DFT results

Formula; Space group; Case; Theory; Electronic density of states near the Fermi level (within about 0.2 eV) [states/eV per atom]
V5Ga4; I4/mmm; on the lattice of V5Al4; MS-PBEl; 0.479
RuMo3V4; P4/mmm, No. 123; -; OFR2; 0.607